{"formula": "SiAsTe3", "sg": "R-3", "xc": "r2SCAN + spin-orbit coupling", "valence-band spin splitting [meV]": 0.00, "VB spin-splitting coefficient α [eV Å]": 0.00, "conduction-band spin splitting [meV]": 0.00, "conduction-band spin-splitting coefficient α [eV Å]": 0.00}